At the rev-vdW-DF2 level, the reaction IrCp(CO)2* → Ir(cyclo[CCHCHCHCH])(CO)2* + H* on Ir(211) precovered with 7.7 O per nm² (1.82 nm² cell) (remark: this method missed its lab check on clean surfaces' barriers; an adsorbed state may be short-lived; further bonds break past the saddle) shows an activation energy from the adsorbed reactant of 0.65 eV.

At the r2SCAN-D4//ωB97X-D3(BJ) level, the gas-phase dissociative ionization e⁻ + WO(NMe2) → WO + NMe2⁺ (rearranged) + 2 e⁻ (remark: not checked against measurements; a ground state's spin is unsure) shows a thermodynamic threshold energy at 0 K of 9.86 eV.

According to LAK on r2SCAN geometries, an O atom (bonded to 3 In at 2.07 to 2.14 Å) in amorphous ternary oxide containing indium and zinc in a mole ratio of 5 to 1 (defect-free, quenched sample 5) (remark: such values missed their lab check; a learned potential made the glass) has a nuclear quadrupole coupling constant C_Q of ¹⁷O of 3.64 MHz.

At the r2SCAN+rVV10 level, polar orthorhombic (Pca21) ZrO2 with Sn on 6.25% of the cation sites ((111) film at +2% biaxial strain, one quasi-random Zr30Sn2O64 cell) (remark: not checked against measurements) shows a lattice parameter a of 5.338 Å, a unit-cell parameter b of 5.092 Å and a unit-cell dimension along the c axis of 5.113 Å.

According to PBEsol, cleavage through a sheet of Sb on Fe sites in the (100) plane of Fe in Im-3m (3.22 Sb per nm² or 1 per 4 primitive cells of the plane, neutral cell, cut between atomic planes 1.39 Å apart) (remark: not checked against measurements) has a change in rigid work of separation per Sb atom relative to the pure crystal of -2.25 eV, a σ_max of the rigid traction–separation curve of 33.2 GPa and a peak traction change Δσ_max/σ_max,0 relative to the pure crystal of -19.1 %.

At the PBEsol level, wurtzite Zn0.67Mg0.33O with Sc on 8.33% of the cation sites and compensating vacancies on 4.17% of the cation sites (stress-free, one quasi-random Zn26Mg16Sc4O48 cell) (remark: the same calculation in r2SCAN+rVV10 missed its lab check) shows an electronic dielectric constant in the basal plane of 3.93 and a high-frequency relative permittivity ε_∞ along c of 4.05.

According to RPBE//rev-vdW-DF2, the reaction SiCl2N(CH3)2* → SiClN(CH3)2* + Cl* on Sc/Si-terminated ScSi(010) (axes c < a < b) (remark: the saddle has no imaginary mode on a rigid slab) has an activation energy from the adsorbed reactant of 0.01 eV.

At the r2SCAN-D4//ωB97X-D3(BJ) level, the pre-reaction adduct of WOF4 and CH3C(O)OH on the gas-phase protolysis path yielding WO(CH3C(O)O)F3 + HF (singlet) (remark: not checked against measurements) shows a relative enthalpy at 298 K (vs. separated reactants) of -96.1 kJ/mol.

At the LAK on r2SCAN geometries level, an O atom (bonded to 1 In and 3 Zn; 3.25 Å from the defect) at an O vacancy with one H 3.4 Å away (charge -1; as H on metal; the missing O was bonded to 4 Zn; the metals nearest to the vacant site are In at 1.8 Å, Zn at 1.9 Å, Zn at 1.9 Å, Zn at 2.7 Å and Zn at 3.1 Å) in amorphous ternary oxide containing indium and zinc in a mole ratio of 1 to 3 (remark: such values missed their lab check; a learned potential made the glass; it may ionize in a larger cell; metals trap two of the electrons, and in HSE06 such forms are almost never as stable as charge +1) shows a nuclear quadrupole coupling constant C_Q of ¹⁷O of -1.91 MHz.

At the HISS level, a Si dangling bond back-bonded to three O atoms near the SiO2/Si(110) interface (4.3 Å into the amorphous SiO2 from interface 2, total charge 0, reaction: Si• + H2O → Si-OH + H) (remark: one path at one site in one model; an end point may not be fully relaxed; the path dips below its start; not checked against measurements) shows an E_IS − E(DB⁰) − E(H2O, gas) of 0.04 eV.

According to HSE06, selenium at the oxygen position in rhombohedral BTO in R3m, #160 (remark: a further charge may be stable) has a q_max (stable charge states) of 4 e and a lowest charge state that is stable of 0.00 e.

At the r2SCAN+rVV10 level, an MFM capacitor at V = 0 (film: Pca21 Hf0.5Zr0.5O2 (001), both electrodes: TiN (111) with Ti termination) (8 cation planes thick, ordered alloy, rock-salt TiN strained to fit the film, abrupt single-domain model, polarization counted from cubic fluorite, with 1/2 O removed and 1/2 F added for each outermost cation at its top interface, polarized away from the top interface, at the interface that the polarization points toward) (remark: not checked against measurements; the film became distorted at an interface; the film reconstructed here) shows a number of contacts from film O to electrode Ti, normalized by interface area of 22.7 per nm², a length of the shortest contact between oxygen in the film and titanium in the electrode of 2.08 Å, a mean contact distance between the film's oxygen and the electrode's titanium atoms of 2.18 Å, a number of contacts from film Hf to electrode Ti, normalized by interface area of 12.6 per nm², a length of the shortest contact between hafnium in the film and titanium in the electrode of 2.86 Å and a mean contact distance between the film's hafnium and the electrode's titanium atoms of 3.27 Å.

At the r2SCAN+rVV10 level, a surface Zn atom (bonded to 3 O, and to N of the adsorbate; 0.1 Å above the adsorbate-free surface's top heavy atom) beside the adsorbed product of the step SiH3* → SiH2* + H* (earlier: SiH3(NiPr2) dissociates at its bond to NiPr2) on clean (10-10) surface of wurtzite ZnO (coverage 0.75 per nm²) (remark: the product may have lower forms) shows a minimum bond distance r_min(Zn–O) of 1.96 Å, a length of the longest zinc–oxygen bond of 2.03 Å and a Zn–N(ads) bond length of 2.04 Å.

According to PBEsol, Cr solute atom at the Σ9 (114) symmetric tilt grain boundary about the [1-10] axis in body-centred cubic Mo (one solute atom per 0.84 nm²) (remark: the same calculation in r2SCAN missed its lab check) has a solute segregation energy to the lowest-energy site from a substitutional site in bulk Mo (negative if bound) of -0.74 eV.

At the LAK on r2SCAN geometries level, a Ga atom (bonded to 4 O; 3.71 Å from the defect) at an O vacancy holding one H (charge -1; as H on metal; the missing O was bonded to 1 In, 1 Ga and 1 Zn; nearest metals Ga at 1.8 Å, Zn at 2.1 Å, In at 2.6 Å, Zn at 3.0 Å and Ga at 3.2 Å) in In-Ga-Zn oxide (amorphous, 1:2:1 metal atomic ratio) (remark: such values missed their lab check; a learned potential made the glass; it may ionize in a larger cell; metals trap two of the electrons, and in HSE06 such forms are almost never as stable as charge +1; the sign means little, as η is near 1) shows a ⁷¹Ga quadrupole coupling constant (C_Q) of -17.2 MHz.

According to r2SCAN, a Zn atom (bonded to 4 O; 3.52 Å from the defect) at an O vacancy holding one H (charge +1; as H on metal; the missing O was bonded to 1 Ga and 3 Zn; nearest metals Zn at 1.8 Å, Zn at 1.8 Å, Zn at 2.2 Å, Ga at 2.7 Å and Zn at 3.3 Å) in amorphous In-Ga-Zn oxide (In:Ga:Zn = 1:1:2) (remark: not checked against measurements; a learned potential made the glass; without the cell's charged background, about 0.2 eV higher per unit of positive charge; with the core hole its sign may differ) has an initial-state contribution to the Zn 1s binding energy shift from the average over Zn atoms in the defect-free film of -0.05 eV and an initial-state chemical shift of the Zn 1s XPS binding energy from the same atom's defect-free value of -0.07 eV.

According to PBEsol on r2SCAN+rVV10 geometries, substitutional Ca on the Zn site at the 180° domain wall lying in the (21-30) plane of wurtzite ZnO (an IDB* with a kink every 2½ cells, whose step moves those kinks, charge 0, one defect per 89 Å² of wall) (remark: not checked against measurements) has a defect-to-DW binding energy (positive means attraction) of 0.080 eV and a magnitude of ΔE between the domains on either side of the wall of 0.000 eV.

At the optB88-vdW on rev-vdW-DF2 geometries level, an ordered monolayer of the alcohol C8H18O (R-OH → RO* + ½ H2, R = octyl) on bare Pt(111) (4.28 molecules per nm², 2 per cell) (remark: not checked against measurements; noisy by about 0.05 eV) shows a surface work function prior to functionalisation of 5.99 eV.

At the rev-vdW-DF2 level, the band of the O-H stretch of OH bonded to Si (2 modes per cell) at the reacting site before the step O-SiMe3* + [AlMe2(OiPr)]2 → O-Al2Me3(OiPr)2* + SiMe4 (earlier: SiMe3(NMe2) binds at O-H and loses NMe2 as HNMe2) on α-cristobalite SiO2(101) with 4.9 single silanols per nm² (1.6 nm² cell) (remark: not checked against measurements) shows an IR intensity per cell from the dynamic dipole normal to the surface of 34 km/mol.

At the harmonic transition-state theory on rev-vdW-DF2 level, the reaction SiH2Cl2* → SiHCl2* + H* on Ru/Si-terminated CsCl-type RuSi(110) precovered with 16.5 Ru per nm² (0.97 nm² cell) (remark: this method missed its lab check on clean surfaces' barriers; the surface itself rearranges; the program warned about an electronic state; no saddle was found on the path; further bonds break past the saddle) shows a log10 of the reactive uptake coefficient per gas-surface collision at T = 300 °C of 0.0.

According to r2SCAN molecular dynamics, a recoiling O atom in InGaZnO4 (layered, Ga/Zn-ordered structure, axes b < a < c, bonded to 1 Ga and 3 In, 182-atom cell at 0 K, kicked along [-1 0.76 0.51], 20° from pointing at a bonded neighbour, on a line that passes 0.8 Å from the In atom 2.1 Å ahead, one trajectory after a recoil of 29.7 eV) (remark: may be off, as a trajectory didn't conserve energy well) has a distance between the recoiling atom and its original site 27.4 fs into the recoil of 2.22 Å, a distance between the recoiling atom and its original site 42.07 fs into the recoil of 3.27 Å, a distance between the recoiling atom and its original site 61.7 fs into the recoil of 3.96 Å, a distance between the recoiling atom and its original site 93.06 fs into the recoil of 4.32 Å, a distance between the recoiling atom and its original site 141.47 fs into the recoil of 4.49 Å and a distance between the recoiling atom and its original site 207.82 fs into the recoil of 3.50 Å.

At the r2SCAN level, an O atom (bonded to 1 In and 2 Ga; 2.94 Å from the defect) at an O vacancy with two H 3.5 and 4.1 Å away (charge 0; as two H on metals; the missing O was bonded to 1 In and 2 Ga; the metals nearest to the vacant site are Ga at 2.0 Å, In at 2.0 Å, Ga at 2.3 Å, In at 3.0 Å and In at 3.5 Å) in amorphous ternary oxide containing indium and gallium in a mole ratio of 1 to 2 (remark: not checked against measurements; a learned potential made the glass; with the core hole its sign may differ) shows an initial-state contribution to the O 1s binding energy shift from the average over O atoms in the defect-free film of 0.17 eV and an initial-state chemical shift of the O 1s XPS binding energy from the same atom's defect-free value of 0.23 eV.

According to HISS, O-vacancy defect in an a-In-Zn-O film composition of In:Zn = 1:1 (atomic) (remark: a learned potential made the glass; not checked against measurements; only 8 of 28 sites gave a value; in r2SCAN it would probably ionise first at most sites; a larger cell would probably lower r2SCAN's barrier at most sites) has a site-to-site standard deviation of the minimum single-hop vacancy migration barrier, q = 0 of 0.38 eV.

According to LAK on r2SCAN geometries, an In atom (bonded to 6 O; 2.62 Å from the defect) at interstitial H (charge -1; as a hydroxyl; nearest metals Zn at 2.4 Å, Zn at 2.4 Å, In at 2.6 Å, In at 2.7 Å and Ga at 3.1 Å) in In-Ga-Zn oxide (amorphous, 5:1:6 metal atomic ratio) (remark: such values missed their lab check, which had only other elements; a learned potential made the glass; it may ionize in a larger cell; metals trap two of the electrons, and in HSE06 such forms are almost never as stable as charge +1) has a ¹¹⁵In NMR quadrupolar coupling parameter C_Q of -215 MHz.